First-principles data

r2SCAN+rVV10 run on AlTiS3 [R3m] (remark: the magnetic order is undecided) finished: net moment = 0.1 μB/atom
DFT (PBEsol) run on Cu2 Ga2 Li2 Mg1 Ti1 [P-4m2, no. 115] finished: volume = 13 Å³/atom